Computed values

At the DFT-LDA level, anatase TiO2 ((101) film at -3% biaxial strain, space group C2/m) (remark: not checked against measurements) shows a strain energy E_strain relative to the zero-stress cell of 53.7 meV per formula unit and an avg. in-plane stress (tensile +, compressive −) of -8.2 GPa.